First-principles data

At the optB88-vdW//rev-vdW-DF2 level, the reaction Ni(CH3NC(CH3)NCH2)(Me-amd)* → Ni(Me-amd)* + CH3NC(CH3)NCH2* on Ni-terminated δ-Ni2Si(100) (axes b < a < c) (Me-amd: N,N'-dimethylacetamidinate) (remark: this method puts whole depositions too far uphill) shows a ΔE of reaction with adsorbates at infinite separation of -0.24 eV.

At the r2SCAN+rVV10 level, a surface Ru atom (bonded to H and 9 Ru, and to C of the adsorbate; 0.1 Å above the adsorbate-free surface's top heavy atom; one of 2 alike) beside reacted SiH3(NEt2) (split into C4H10NSi (on Ru) and 3 × H (on Ru)) on bare Ru(0001) (coverage 0.99 per nm²) (remark: other products may be lower) shows a ruthenium–hydrogen bond length of 1.88 angstrom, a smallest bonded Ru–Ru distance of 2.61 angstrom, a maximum bond distance r_max(Ru–Ru) of 2.81 angstrom and a Ru–C bond length to the adsorbate of 2.16 angstrom.

According to PBE0-D3(BJ)//ωB97X-D3(BJ), the gas-phase dissociative electron attachment e⁻ + Hthd → (CH3)3CC(OH)CHCO + tBu⁻ (parent molecule: 2,2,6,6-tetramethyl-3,5-heptanedione (enol)) (remark: not checked against measurements) has a thermodynamic energy threshold E_thr at 0 K of 3.65 eV.

At the PBE0-D3(BJ)/SMD//B3LYP-D4 with 12 explicit outer waters level, the aqueous equilibrium C3H8NO2S⁺ ⇌ C3H7NO2S + H⁺ (ligand, in any protonation state: L-cysteinate) (remark: the method's mean absolute error on like measurements is 1.6 log units) shows a negative base-10 logarithm of the acid dissociation constant at 25 °C of 1.1.

At the CCSD(T)//ωB97X-D3(BJ) level, the gas-phase dissociative electron attachment e⁻ + SiH2(OMe)2 → SiH2(OMe)⁻ + OCH3 (remark: not checked against measurements) shows a thermodynamic energy threshold E_thr at 0 K of 3.80 eV.

At the PBEsol level, copper(112) (space group Fm-3m, cubic) (non-reconstructed, misoriented from the (111) plane) (remark: not checked against measurements) shows a surface energy γ of 1.84 J/m². When Cu (Fm-3m) is measured, the mean surface energy is 1.72 J/m² (polycrystal).

According to HSE06, Br on Se's site in free-standing monolayer 2H-MoSe2 (remark: not checked against measurements) has a formation energy in the 0 charge state from solid Br and solid Se of 1.46 eV.

At the r2SCAN+rVV10//rev-vdW-DF2 level, the reaction Ti(CH3CH(CH3)OH)(CH3CH(CH3)O)N* → Ti(CH3CH(CH3)O)N* + CH3CH(CH3)OH* on N/Ti-terminated TiN(100) (remark: this method puts whole depositions too far uphill) shows a ΔE of reaction with adsorbates at infinite separation of 0.73 eV.

At the ωB97X-D3(BJ) level, gaseous NbH(NH2)Cp(CO)3 shows a molecular dipole moment of 2.12 D.

According to scalar-relativistic CCSD(T), the nitrogen–xenon neutral-atom pair in isolation (most stable electronic state found, E = 0 for the dissociated atoms) (remark: not checked against measurements) has an E_int at R = 0.2 Å of 7029.5 eV, an E_int at R = 0.25 Å of 4343.1 eV, an E_int at R = 0.3 Å of 2864.5 eV, an E_int at R = 0.35 Å of 1999.5 eV, an E_int at R = 0.4 Å of 1448.3 eV and an E_int at R = 0.45 Å of 1065.8 eV.

According to PBEsol ΔSCF on HSE06 geometries, a Si atom (bonded to 1 O at 1.65 Å, 1 Br at 2.24 Å and 2 Si at 2.29 to 2.31 Å; bonded to the added Br; 0.8 Å into the Si from the Si/SiO2 interface at the channel's upper face) at a Si dangling bond (backed by two Si and one O) with added Br (charge 0; 0.2 Å into the Si from the Si/SiO2 interface at the channel's upper face) in a stack of HfO2/SiO2 on Si(001) (remark: atoms' shifts narrowly missed their lab check; one small model of the interface; the frozen core made Si's shifts 12% too large in test molecules) has a Si 2p BE shift (zero at the mean line inside defect-free Si) of 1.42 eV, an initial-state part of ΔEB(Si 2p) w.r.t. the mean EB of interior sites in the Si with the defect absent of 0.94 eV and a final-state shift ΔEFS(Si 2p) from the mean line inside defect-free Si of 0.48 eV.

According to RPBE//rev-vdW-DF2, the step N2H4* + Cl* → NH2NH* + HCl* on Rh(111) with a preadsorbed Cl coverage of 6.0 nm⁻² (slab cell with a surface area of 1.01 nm²) has an E_act vs. separately adsorbed reactants of 1.49 eV, an Ea,rev (from separately adsorbed products) of 0.70 eV and a change in transition-state energy from the clean surface, with both energies relative to the gas of 0.73 eV.